Task: estimate the transition-state theory on HSE06-D3(BJ)//r2SCAN+rVV10 with a ωB97M-V cluster correction result for the etch step (*O)SiF3 + CF4(g) → *OCF3 + SiF4(g) (CF4 breaking the last Si-O back bond; once the site has reacted with 2 HF) on amorphous SiO2 with 4.1 OH per nm² (at the Si that starts bonded to F at 1.56, F at 1.57, F at 1.57 and O at 1.60 Å, whose 1.60 Å bond breaks, 1.45 nm² cell) (remark: r2SCAN+rVV10 missed its lab check on barriers; one patch of a glass that a learned potential made; one site of one small amorphous model; the surface is metastable, as it has a lower form).
Answer: log10 of the reaction rate per free site in s⁻¹ from the gas phase at 1 Torr and 25 °C -44.6, log10 of the reaction rate per free site in s⁻¹ from the gas phase at 1 Torr and 250 °C -24.7, log10 of the reaction rate per free site in s⁻¹ from the gas phase at 1 Torr and 600 °C -13.9, log₁₀[k(25 °C)/s⁻¹] for reaction from the adsorbed complex -36.9 and log₁₀[k(250 °C)/s⁻¹] for reaction from the adsorbed complex -16.0